Simulation summary

At the HSE06 level, the (010) surface of ScCoTiSi2 [C2/m] (7.7 Å film) shows a calculated electronic band gap of 0.00 eV.

According to mBJ, K4Cu2SbBi [Amm2, #38] has a calculated electronic band gap of 1.48 eV.

According to HISS+SOC, the (0001) surface of Ca3InN3 [P63/m] (7.5 Å film) has a calculated electronic band gap of 2.21 eV.

According to HSE06, the (100) Zr4PtCu surface [I422, #97] (10.0 Å film) has a calculated electronic band gap of 0.00 eV.

According to HSE06+D3, a 2D slab of MgB2F8 [C2/m, #12] (2 layers) has a calculated electronic band gap of 10.41 eV.

According to HSE06, the (100) surface of BaSrPtO3 [C2/m] (12.9 Å film) has a calculated electronic band gap of 2.07 eV.

According to HSE06, the (110) Ti3AlO surface [Cmcm, #63] (11.6 Å film) has a calculated electronic band gap of 0.00 eV.

At the HSE12s level, the (110) Ni8P surface [I4/mmm, #139] (10.3 Å film) shows a calculated electronic band gap of 0.00 eV.

At the HSE06 level, PdTl2Br6 [Fm-3m, #225] shows a calculated electronic band gap of 1.48 eV.

At the PBEsol level, K2TlBr3 [Immm, #71] shows a calculated electronic band gap of 3.52 eV.

According to HSEsol+SOC, the (10-11) BaAl2Ti2O8 surface [P-3, #147] (8.2 Å film) has a calculated electronic band gap of 5.70 eV.

At the HISS+SOC level, the (10-10) Sc3Pd2Zn3 surface [P-62m, #189] (17.9 Å film) shows a calculated electronic band gap of 0.00 eV.

At the OFR2 level, Zr3NbBi [C2/m, #12] shows a calculated electronic band gap of 0.00 eV.

At the HSE06 level, the (110) ordered Ga0.5In0.5As surface [Pmc21, #26] (7.2 Å film) shows a calculated electronic band gap of 1.64 eV. In experiments on Ga0.5In0.5As (alloy, F-43m), the band gap is 0.72 eV (polycrystal, 300 K, direct, n = 5e16 to 2.5e18 cm-3, photoconductivity).

According to PBEsol, the (110) surface of Y3NbRu4 [P4/mmm] (4.6 Å film) has a calculated electronic band gap of 0.00 eV.

According to PBEsol, the (110) Y2ZnIn surface [Fm-3m, #225] (5.1 Å film) has a calculated electronic band gap of 0.00 eV.